Calculated properties

| compound | space group | case | method | calculated electronic band gap [eV] | expt. |
|---|---|---|---|---|---|
| NbSi | No. 38 | - | optB88-vdW | 0.00 | - |
| Na2InAlSe4 | I-4 | - | HSE06 | 3.00 | - |
| POBr3 | Aem2 | - | rev-vdW-DF2 | 2.67 | - |
| Pb₃Si₄C₃ | No. 160 | - | r2SCAN | 0.00 | - |
| Ca₂PtNiO₆ | No. 148 | - | r2SCAN | 0.27 | - |
| ZnS | No. 156 | - | GLLB-SC | 3.66 | ZnS (sphalerite, F-43m): band gap 3.6 eV |
| As₄Se₂S₃ | No. 15 | -3.6% strain along [100], no Poisson relaxation | r²SCAN+D3(BJ) | 0.74 | - |
| La₂Y₂PtCu₃ | No. 25 | Pmm2 ordering, 75% unlike pairs | HSE06 | 0.00 | - |